First-principles data

compound, space group, system, functional, calculated E_gap [eV], measured
WMoSTe3, P3m1, -, GW (G0W0@PBE), 0.79, -
WMo2N3, P-3m1, +1% biaxial strain in the (0001) plane, optB88-vdW, 0.00, -
RbGeI3, Pm-3m, on the lattice of CsGeI3, HSE06@PBE, 0.84, -
BaPbSn₂O₆, Amm2, biaxially strained by -1.6% in the (001) plane, rev-vdW-DF2, 1.06, -
AlB₆N₇, Fmm2, -, HSE06, 4.41, -
TaWSSe₃, P3m1, "(0001)-plane biaxial strain: +2.25%, cell clamped out of plane", PBE+D3(BJ), 0.00, -
HfZrGe₂N₄, Pmm2, -, PBEsol, 0.00, -
InGaO₃, C2/m, -, mBJ, 3.50, "band gap = 3.3 eV (β-Ga2O3 type, approximate)"